Computed values

We ran r²SCAN+rVV10 on isopropoxodimethylaluminium adsorbed on model ruthenium native oxide, disordered RuO<sub>2</sub> on Ru(0001), OH density 3.8 per nm² (cell footprint 1.57 nm²) (remark: a lower, reacted state exists; one patch of a glass that a learned potential made; the adsorbed molecule has a nearly broken bond; the reference surface relaxed to a lower form) and found that its shortest adsorbate–surface Al–O distance (Al of the adsorbate, O of the surface) is 1.76 Å, its shortest adsorbate–surface C–Ru distance (C of the adsorbate, Ru of the surface) is 2.10 Å, its shortest adsorbate–surface O–H distance (O of the adsorbate, H of the surface) is 1.92 Å, its maximum Al-C bond strain in the molecule on adsorption is 23 % and its Bader net charge of the adsorbate is 0.70 e.